Computed values

compound, symmetry, method, remark, result
Zr4PtGa, "P4/mcc, No. 124", r2SCAN, -, atomic volume 20.4 Å^3/atom
CrMnFeGe, "I-4m2, No. 119", r2SCAN, -, net spin moment 0.69 μB/atom
K3La2NpS6, "C2/m, No. 12", r2SCAN+rVV10, -, electric field gradient V_zz at La 6.17 ×10²¹ V/m²; EFG asymmetry (La) 0.00; magnitude of the La quadrupole coupling constant 30.7 MHz; highest-frequency La NQR line 6.59 MHz
Sr2IrIn, Amm2, r2SCAN, -, electric field gradient V_zz at Ir 12.4 ×10²¹ V/m²; EFG asymmetry (Ir) 0.89; magnitude of the Ir quadrupole coupling constant 245 MHz; highest-frequency Ir NQR line 138 MHz
Sr4Bi6O19, "I23, No. 197", r2SCAN, -, rms vibrational amplitude of strontium along a single axis at T = 0 K 0.046 angstrom; rms vibrational amplitude of bismuth along a single axis at T = 0 K 0.028 angstrom; rms vibrational amplitude of oxygen along a single axis at T = 0 K 0.060 angstrom
Nb3Rh3Pt2, "Pmmm, No. 47", r2SCAN, -, electric field gradient V_zz at Pt 4.78 ×10²¹ V/m²; EFG asymmetry (Pt) 0.63
AlGeP, "P3m1, No. 156", r2SCAN, signs depend on the cell's orientation, electronic EO coefficient r22^el -0.25 pm/V
Sc4MgIr2Ga, "R-3m, No. 166", r2SCAN, -, electric field gradient V_zz at Ir -1.15 ×10²¹ V/m²; EFG asymmetry (Ir) 0.00
K3Cu2CoF9, "P4/mmm, No. 123", HSE06, -, calculated bandgap energy 2.16 eV
LiBaP, "P63/mmc, No. 194", r2SCAN + spin-orbit coupling, -, 600 K thermoelectric power (TEP) without doping -265 μV K⁻¹
CuTe, "C2/m, No. 12", r2SCAN, -, visible light transmission (VLT) through a 10 nm film 55 %
Ba5Sb2P, Pnma, r2SCAN+rVV10, -, barium 5p occupation number per atom 6.0; normalized first moment of the occupied Ba 5p projected density of states about the VBM -14.22 eV; antimony 5s occupation number per atom 1.8; normalized first moment of the occupied Sb 5s projected density of states about the VBM -8.54 eV; antimony 5p occupation number per atom 5.0; normalized first moment of the occupied Sb 5p projected density of states about the VBM -1.75 eV